Computed values

formula & symmetry & method & remark & RPBE activation energy for H$_{2}$ dissociation from the gas phase [eV] & transition-state energy E$_{TS}$ for dissociative adsorption of H$_{2}$ with the RPBE functional [eV] \\
\hline
monoclinic molybdenum dioxide (10-1) & P2$_{1}$/c & RPBE & on (10−1), next to Mo and O & 0.57 & 0.57 \\